Computed values

[PBE] CN₂Nb₃ (space group Immm), (001) facet, 9.5 Å thick layer: electronic DOS in a window of about ±0.2 eV centered on the Fermi energy = 0.479 states/eV per atom
[PBEsol] CoS₂ (space group Pa-3), (001) facet, 8.1 Å thick layer: electronic DOS in a window of about ±0.2 eV centered on the Fermi energy = 0.480 states/eV per atom, largest single-site spin moment (m_max) = 0.000 μ_B
[PBE] CoNiSi2 (space group Pmc21), (010) surface, 5.8 Å film: electronic DOS in a window of about ±0.2 eV centered on the Fermi energy = 0.773 states/eV per atom
[r2SCAN] NbSi₆Ta₂ (space group C222): electronic DOS in a window of about ±0.2 eV centered on the Fermi energy = 0.321 states/eV per atom
[WC] α-Ca, (110) facet, 13.5 Å thick layer: electronic DOS in a window of about ±0.2 eV centered on the Fermi energy = 1.393 states/eV per atom
[LDA] MoO₄Ta (space group Pm), ultrathin sheet, 1-layer: electronic DOS in a window of about ±0.2 eV centered on the Fermi energy = 0.295 states/eV per atom
[PBEsol] Pd₃Pt₂, (100) slab, ~8 Å slab cut parallel to the {211} planes of the cubic parent structure: electronic DOS in a window of about ±0.2 eV centered on the Fermi energy = 2.074 states/eV per atom
[r2SCAN] LuIn3 (space group Pm-3m), (111) surface, 5.2 Å film (remark: doubtful): electronic DOS in a window of about ±0.2 eV centered on the Fermi energy = 0.735 states/eV per atom
[r2SCAN] Pb3C2Ge (space group P3m1), (11-20) surface, 7.8 Å film: electronic DOS in a window of about ±0.2 eV centered on the Fermi energy = 0.349 states/eV per atom
[r2SCAN] MoWSi4 (space group Cmmm), (100) surface, 9.0 Å film: electronic DOS in a window of about ±0.2 eV centered on the Fermi energy = 0.405 states/eV per atom
[PBEsol] AgAu2 (space group Immm), (010) surface, 8.2 Å film: electronic DOS in a window of about ±0.2 eV centered on the Fermi energy = 0.291 states/eV per atom
[PBEsol] Al₆CuPt₂ (space group P-3m1), (10-10) facet, 10.8 Å thick layer: electronic DOS in a window of about ±0.2 eV centered on the Fermi energy = 0.412 states/eV per atom
[RPBE] Al₂Cd (space group Immm), (100) facet, 4.3 Å thick layer (remark: doubtful): electronic DOS in a window of about ±0.2 eV centered on the Fermi energy = 0.700 states/eV per atom
[LDA (VWN)] Se₄SnZr (space group P2/m), ultrathin sheet, N = 2 layers: electronic DOS in a window of about ±0.2 eV centered on the Fermi energy = 0.240 states/eV per atom
[PBE] Bi₂Sn₃ (space group P-3m1), (0001) facet, 7.0 Å thick layer (remark: doubtful: the k-mesh, or the interpolation on it, may be too coarse): electronic DOS in a window of about ±0.2 eV centered on the Fermi energy = 0.528 states/eV per atom
[LDA] PdNiGeSi (space group Pmn21), (100) surface, 5.2 Å film: electronic DOS in a window of about ±0.2 eV centered on the Fermi energy = 0.420 states/eV per atom